{"compound": "TaVMnOs", "space_group": "I4/mmm, no. 139", "method": "DFT-PBEsol", "volume [Å³/atom]": 13.7}